Crystal, Symmetry, System, Method, Density of states within about 0.4 eV of the Fermi level [states/eV per atom]
Hf3ZrFe4, "P4/mmm, #123", -, r²SCAN, 0.438
ZrSn3S7Te, P3m1, -1.6% uniaxial strain along [1-100], LDA, 0.170